DFT results

1. trigonal FeCoNi [P3m1]: MACE-MPA-0 (machine-learned potential) formation energy 0.03 eV/atom
2. tetragonal CaZnSn2 [P4/mmm]: optB88-vdW formation energy -0.37 eV/atom